According to r2SCAN, a Ga vacancy plus added H near the amorphous HfO2/amorphous InGa3Zn2O8 interface (at a depth of 3.0 Å in amorphous InGa3Zn2O8 from interface 1) (remark: one site in one model; includes a wider rearrangement of the stack; the passivant doesn't stay bonded at the defect; its depth differs with its charge; not checked against measurements) has an E_bind (> 0 if bound) relative to interstitial H 4.9 Å into amorphous InGa3Zn2O8, EF at mid-gap (a-InGa3Zn2O8) of 0.17 eV.